Simulation summary

BLYP run on HfZr3C2N2 [Cmmm], 1 + 1 superlattice (remark: doubtful: it includes the strain energy of another functional's geometry) finished: formation energy = -1.52 eV per atom
DFT (r2SCAN) run on PdNiGeSi [Pm] (remark: doubtful: it includes the strain energy of another functional's geometry) finished: formation energy = -0.41 eV per atom
PET-OMat-S (machine-learned potential) run on ordered Zn0.5Cd0.5Se0.5Te0.5 [P3m1], superlattice with a 2 + 2 repeat finished: formation energy = -0.53 eV per atom
DFT (r2SCAN) run on NbW2CrP2 [P4mm] (remark: doubtful: it includes the strain energy of another functional's geometry) finished: formation energy = -0.22 eV per atom
MACE-MPA-0 (machine-learned potential) run on antiperovskite lithium oxychloride finished: formation energy = -1.90 eV per atom
RPBE+D3 run on Bi1 Li1 Te2 [I41/amd] (remark: doubtful: it includes the strain energy of another functional's geometry) finished: formation energy = -0.52 eV per atom
PBE+D3(BJ) run on HfSTe, sheet finished: formation energy = -1.14 eV per atom
DFT (LDA) run on niobium disulphide, two-dimensional crystal (remark: doubtful: it includes the strain energy of another functional's geometry) finished: formation energy = -1.18 eV per atom
DFT-PBE run on As1 Bi1 Cd4 Cl2 [P3m1], superlattice with a 1 + 1 repeat finished: formation energy = -0.32 eV per atom
r2SCAN+D3(BJ) run on HfZrCl8 [P-1], 2 + 2 superlattice finished: formation energy = -2.15 eV per atom
LAK run on Ge2 Pb1 Pd4 Sn1 [P21], superlattice with a 2 + 2 repeat (remark: doubtful: it includes the strain energy of another functional's geometry) finished: formation energy = -0.26 eV per atom
SevenNet-l3i5 (machine-learned potential) run on ordered ZnSe0.5S0.5 [Pmn21] finished: formation energy = -0.75 eV per atom
DFT-PBEsol run on Ca1 Ir4 Zr1 [Pmma], superlattice with a 2 + 2 repeat finished: formation energy = -0.57 eV per atom
r2SCAN+SOC run on ordered SrMg0.5Zn0.5F4 [P4/mmm], superlattice with a 2 + 2 repeat (remark: doubtful: it includes the strain energy of another functional's geometry) finished: formation energy = -3.55 eV per atom
DFT-PBE run on Ag1 Cu2 Ni1 [P4/mmm] (remark: doubtful: it includes the strain energy of another functional's geometry) finished: formation energy = 0.15 eV per atom
DFT (LDA) run on zirconium(IV) chloride [P2/c] finished: formation energy = -2.07 eV per atom [measured: formation enthalpy -980.5 kJ/mol (single crystal, 298 K)]